Computed values

Formula & Space group & Case & Theory & Result \\
\hline
Sc3TeS & P21/m & neutral S vacancy & r2SCAN & M$_{tot}$(with vacancy) − M$_{tot}$(pristine) 3.77 μ_B \\
ScTeBr & Pmmn, No. 59 & - & HSE06 & theoretical band gap E$_{g}$ 1.19 eV \\